{"formula": "amorphous form of InGaZnO₄", "case": "Ga atom (bonded to 4 O; 3.91 Å from the defect) at an O vacancy with one H 2.2 Å away (charge -1; as H on metal; the missing O was bonded to 1 Ga and 2 Zn; the metals nearest to the vacant site are Zn at 1.6 Å, Ga at 1.7 Å, Zn at 1.7 Å, Zn at 2.7 Å and Zn at 3.3 Å)", "xc": "LAK on r2SCAN geometries", "remark": "such values missed their lab check; a learned potential made the glass; it may ionize in a larger cell; metals trap two of the electrons, and in HSE06 such forms are almost never as stable as charge +1", "NQCC C_Q for Ga-71 [MHz]": -21.4}
{"formula": "cubic SrTiO₃ (Pm-3m) doped with Cl on 2.08% of the O sites (1.0×10²¹ cm⁻³)", "case": "periodic neutral impurities, r2SCAN lattice of the undoped host, spin-orbit coupling neglected", "xc": "DFT (r2SCAN)", "remark": "the same calculation in HSE06 missed its lab check; forms that distort the whole host were lower", "optical effective mass of the undoped host in the rigid-band approximation at the same electron concentration [m₀]": 0.737, "ħω_p (unscreened, undoped host in the RBA, equal electron density) [eV]": 1.40}
{"formula": "amorphous HfO₂ surface with OH at an areal density of 6.7 nm⁻²", "case": "C atom (bonded to N and 3 C) of intact adsorbed tBuNH2, areal coverage of 0.84 per square nanometer", "xc": "PBEsol ΔSCF on r2SCAN+rVV10 geometries", "remark": "not checked against measurements; one small patch, and a learned potential made the glass", "core-level C 1s binding-energy shift (relative to C bonded to N and 3 C in gaseous tBuNH2) [eV]": -0.56}
{"formula": "reaction Rh(cod)(Cp)* + O* → Rh(cod)* + cyclo[CH(O)CHCHCHCH]* on Rh(211)", "case": "cod: 1,5-cyclooctadiene", "xc": "harmonic transition-state theory on optB88-vdW//rev-vdW-DF2", "remark": "the same calculation in rev-vdW-DF2 missed its lab check on barriers; only an estimate, as no saddle converged", "base-10 logarithm of the per-site reverse rate constant in s⁻¹ at 300 °C and unit coverages": -4.9}
{"formula": "amorphous indium gallium zinc oxide with an atomic ratio of In:Ga:Zn = 1:4:1", "case": "O atom (bonded to 1 In and 2 Ga; 3.44 Å from the defect) at interstitial H (charge +1; as a hydroxyl; nearest metals Ga at 2.3 Å, In at 2.8 Å, Ga at 3.0 Å, Zn at 3.1 Å and Ga at 3.2 Å)", "xc": "DFT (r2SCAN)", "remark": "not checked against measurements; a learned potential made the glass; includes a lasting rearrangement of the glass; without the cell's charged background, about 0.2 eV higher per unit of positive charge; with the core hole its sign may differ", "initial-state chemical shift of the O 1s binding energy from its mean in the defect-free film [eV]": 0.13, "O 1s binding energy shift without final-state effects, relative to the same atom in the absence of the defect [eV]": 0.03}
{"formula": "a 5-atom Mg cluster on bare β-Mo2N(001)", "case": "unreacted with the surface", "xc": "RPBE", "remark": "the same calculation in r2SCAN+rVV10 missed its lab check; a larger cell may hold a lower, longer shape", "relative energy of the upright or heaped isomer with respect to the flat-lying isomer [eV]": 0.75}
{"formula": "amorphous In-Ga-Zn oxide (In:Ga:Zn = 4:2:3)", "case": "O atom (bonded to 3 In; 3.57 Å from the defect) at an O vacancy with one H 3.5 Å away (charge -1; as H on metal; the missing O was bonded to 3 In and 1 Zn; the metals nearest to the vacant site are In at 1.9 Å, In at 2.2 Å, In at 2.2 Å, In at 2.4 Å and Zn at 2.9 Å)", "xc": "DFT (r2SCAN)", "remark": "not checked against measurements; a learned potential made the glass; it may ionize in a larger cell; metals trap two of the electrons, and in HSE06 such forms are almost never as stable as charge +1; without the cell's charged background, about 0.2 eV higher per unit of positive charge; with the core hole its sign may differ", "initial-state chemical shift of the O 1s binding energy from its mean in the defect-free film [eV]": -0.61, "O 1s binding energy shift without final-state effects, relative to the same atom in the absence of the defect [eV]": -0.44}
{"formula": "TaCl5 adsorbed on bare rutile TiO2(110)", "case": "coverage 0.87 per nm², intact", "xc": "r2SCAN+rVV10", "remark": "not checked against measurements; depends on the slab's thickness; at best metastable, as a reacted form is lower in r2SCAN+rVV10", "adsorption energy E_ads (negative = exothermic) [eV]": -0.88}